Calculated properties

NbVS5 (P21/m), sheet, 2 layers / HSE12s+SOC (remark: doubtful: the k-mesh, or the interpolation on it, may be too coarse) / work function Φ: 5.1 eV
Zr3C2N (P-3m1), (10-10) surface, 5.7 Å film / HSE06 / work function Φ: 4.1 eV
(0 0 1) CoPdNi surface (C2/m), film 10.1 angstroms in thickness / r²SCAN / work function Φ: 4.4 eV
(1 0 0) MgRh₂Zn₂ surface (P4/mbm), film 6.9 angstroms in thickness / r²SCAN / work function Φ: 4.3 eV
Au4Ag3 (Immm), (010) surface, 10.2 Å film / LDA / work function Φ: 5.0 eV
NbMo₂Al₈, (100)-oriented slab, around 14 Å in thickness, indices relative to the ordered structure's axes / HISS / work function Φ: 3.7 eV
(112̄0) CoNiCu₂ surface (R3m), film 6.2 angstroms in thickness / r²SCAN / work function Φ: 4.4 eV
(0 1 0) SnSi₆C surface (Cm), film 7.3 angstroms in thickness / LDA (remark: doubtful) / work function Φ: 4.7 eV
La3In2Ga (P-3m1), (10-10) surface, 14.1 Å film / r²SCAN / work function Φ: 3.0 eV
(1 0 0) CuIn surface (I4/m), film 9.4 angstroms in thickness / HSE06 / work function Φ: 4.1 eV
(1 0 0) TaNbPd surface (P4/nmm), film 4.9 angstroms in thickness / r²SCAN / work function Φ: 3.9 eV
(0 0 1) Pd₈AuSn₂ surface (Immm), film 17.9 angstroms in thickness / SG4 / work function Φ: 4.7 eV
ScPt5Zn4 (P4/mmm), (110) surface, 8.2 Å film / r2SCAN+SOC / work function Φ: 4.5 eV
(1 0 0) V₅Al₃ surface (I4̄m2), film 7.4 angstroms in thickness / WC / work function Φ: 4.1 eV
(101̄0) Sc₄RhCu₂Ga surface (R3̄m), film 6.6 angstroms in thickness / r2SCAN+D3(BJ) / work function Φ: 3.5 eV
Ca2Al3 (Fdd2), (100) surface, 5.1 Å film / r²SCAN / work function Φ: 2.7 eV
(1 0 0) YMnSiN surface (P4/nmm), film 5.4 angstroms in thickness / PBEsol / work function Φ: 3.5 eV
(1 0 0) Pd₅Te surface (Cmmm), film 8.1 angstroms in thickness / r2SCAN+SOC / work function Φ: 4.8 eV
(0001) CuZnAs surface (P3̄m1), film 7.2 angstroms in thickness / PBEsol / work function Φ: 5.1 eV
(1 0 0) Nb₃MoCN₂ surface (Immm), film 8.7 angstroms in thickness / HSE06 / work function Φ: 3.2 eV
δ′-Ti2N (I41/amd), (101) surface, 7.4 Å film / HSE06 / work function Φ: 2.7 eV
Pd₃Cu, (0001)-oriented slab, ~9 Å thick, outermost Cu replaced by Mn / HSE06 (remark: doubtful) / work function Φ: 4.7 eV
Ni₂Sn₃, (0001)-oriented slab, ~12 Å thick, outermost Sn replaced by Al / PBEsol / work function Φ: 4.5 eV
(112̄0) LaNiO₃ surface (R3̄c), film 5.4 angstroms in thickness / AM05 / work function Φ: 5.1 eV
(112̄0) VFe₄AlSi₂ surface (R3̄m), film 7.8 angstroms in thickness / PBEsol (remark: doubtful) / work function Φ: 4.9 eV
(1 1 0) Fe₅Pt₄Ni surface (Pmmm), film 6.5 angstroms in thickness / r²SCAN / work function Φ: 5.0 eV
Ag4Sn (I4/m), (110) surface, 4.6 Å film / HISS / work function Φ: 3.8 eV
(101̄0) Mg₃La₃Ir₂Au surface (P6̄2m), film 19.6 angstroms in thickness / HSE06 / work function Φ: 2.4 eV
(101̄1) Ir₂Cu₃ surface (R3̄m), film 6.9 angstroms in thickness / LDA / work function Φ: 5.1 eV
(1 1 0) La₃ZnIn₂ surface (P4/mmm), film 10.6 angstroms in thickness / vdW-DF3-opt1 / work function Φ: 3.1 eV
(112̄0) La₆NbO₁₂ surface (R3̄), film 10.2 angstroms in thickness / PBEsol / work function Φ: 4.1 eV
(1 0 0) TbRh₂Ge₂ surface (I4/mmm), film 8.2 angstroms in thickness / PBEsol+SOC / work function Φ: 4.2 eV